aluminium nitride (AlN), aluminum-site platinum, charge -1, spin 1, about Cs symmetry, nucleus: Al with 4 N at 1.85 to 1.90 Å, 3.1 Å from the atom with the most spin, mean of 2 alike
functional: DD-PBE0 on HSE06 geometries
quadrupole coupling eQVzz/h of ²⁷Al: -4.75 MHz
net spin on the atom (in its Voronoi cell): 0.013 electrons